DFT results

B$_2$NP [R3m]; SevenNet-0 (machine-learned potential); volume per atom: 9 Å³ per atom
AlB$_2$N$_3$ [P3m1], P = 1 GPa; rev-vdW-DF2; volume per atom: 8 Å³ per atom